We ran LAK on orthorhombic InAl₄N₅ in No. 44 and found that its average volume per atom is 11 A^3/atom.

We ran PBEsol on orthorhombic Zr₃Sc₃Rh₄In₆ in No. 38 (P = 16 GPa) and found that its average volume per atom is 17 A^3/atom.

We ran TPSS on cubic MnIrCoGe in No. 216 and found that its average volume per atom is 13 A^3/atom.

We ran r²SCAN on orthorhombic MnFeCo₆ in No. 47 (remark: doubtful) and found that its average volume per atom is 11 A^3/atom.